{"formula": "GaSe", "case": "sheet, -1.5% uniaxial strain in its plane, at right angles to a shortest lattice vector", "xc": "r²SCAN+D3(BJ)-ATM", "electron affinity [eV]": 3.5}
{"formula": "TiCr3Al2C2", "sg": "P3m1, no. 156", "case": "+1.12% shear, axes [1-100] and [11-20]", "xc": "PET-OMAD-S (machine-learned potential)", "energy relative to the unstrained cell [meV/atom]": 0.463, "shear stress [GPa]": 1.157}
{"formula": "Mg3GaAlO6", "sg": "R3m, no. 160", "xc": "r2SCAN", "formation energy [eV/atom]": -2.7}
{"formula": "CuSbTe2", "sg": "Pnma, no. 62", "xc": "RPBE+D3", "remark": "doubtful: the gap is so narrow that the bands may be inverted", "mean electron effective mass [m_e]": 0.33}
{"formula": "ordered MoS0.5Se1.5", "sg": "P-6m2, no. 187", "xc": "GFN1-xTB (tight binding)", "remark": "doubtful: it relaxed to a cell whose proportions differ from the given one's by over 8%", "energy relative to the P3m1 order [meV/atom]": -7.659}
{"formula": "Cr2PSb", "sg": "P-6m2", "xc": "PBE", "remark": "not the ground state", "net magnetic moment [μB/atom]": 1.1}
{"formula": "Li2SrNb2O7", "sg": "I4/mmm, no. 139", "case": "-1% (001) biaxial strain", "xc": "PBE", "mean electron effective mass [m_e]": 0.42}
{"formula": "W4SeTe7", "sg": "Pm", "case": "+1.5% biaxial strain in the (001) plane", "xc": "r²SCAN+D3(BJ)", "volume [Å³/atom]": 26}
{"formula": "NaZn2Al2", "sg": "I4/mmm", "xc": "LDA", "volume [Å³/atom]": 18}
{"formula": "SiO2", "sg": "P6422, no. 181", "case": "under uniaxial strain of +4.5% in the [1-100] direction", "xc": "PET-OMat-S (machine-learned potential)", "energy relative to the unstrained cell [meV/atom]": 11.38, "uniaxial stress, positive in tension [GPa]": 5.941}
{"formula": "ordered In0.5Al1.5O3", "sg": "R3, no. 146", "xc": "PBEsol", "density [g/cm³]": 5.111, "mean distance to the nearest neighbour [Å]": 1.898, "lattice constant a [Å]": 4.965, "lattice constant c [Å]": 13.32, "mean distance from the In site to its 6 nearest neighbours [Å]": 2.174}
{"formula": "ordered Hf0.5Zr0.5Se2", "case": "two-dimensional (2D) nanosheet", "xc": "r2SCAN", "electron affinity [eV]": 5.1}
{"formula": "ordered K0.5Li0.5S", "sg": "P3m1, no. 156", "xc": "PBE", "computed band gap [eV]": 1.4}
{"formula": "CsBaI3", "sg": "Pm-3m, no. 221", "case": "cell parameters taken from CsPbI3", "xc": "PBE", "bulk modulus [GPa]": 23}
{"formula": "Zn6SeTe5", "sg": "P3m1", "case": "+2% uniaxial strain along [1-100]", "xc": "PBEsol", "mean electron effective mass [m_e]": 0.11}
{"formula": "Pb2BiTaO6", "sg": "Amm2, no. 38", "xc": "PBE", "computed smallest direct gap [eV]": 1.861}